DFT results

crystal & space group & theory & K0 [GPa] & experimental value \\
\hline
In & Fm-3m & DFT (PBE) & 35 & In (fct, I4/mmm): bulk modulus = 41.1 GPa \\
CaSrSn2Se6 & Fm-3m & SevenNet-l3i5 (machine-learned potential) & 46 & - \\